Task: estimate the PBEsol result for Zr3NbGa2C2 (P-3m1).
Answer: computed Eg 0.00 eV

Q: What does r2SCAN give for TiMoTaC₃ (P3m1, No. 156)?
A: The a-axis length is 3.105 Å, the length of lattice vector c is 7.593 Å, the calculated density is 9.450 g/cm3, the average nearest-neighbor distance is 2.187 Å, the distance from molybdenum to the closest atom in its first coordination shell is 2.187 Å and the distance from Mo to its farthest first-shell neighbor is 2.202 Å.